Within r²SCAN+rVV10, AlAg$_{2}$GeSe$_{4}$ (space group I$\bar{4}$, No. 82) is found to have an E$_{form}$ of -0.37 eV per atom.

Within DFT-r2SCAN, Ga$_{2}$Pt$_{2}$MgBa (space group P$\bar{3}$m1, No. 164) is found to have an E$_{form}$ of -0.87 eV per atom.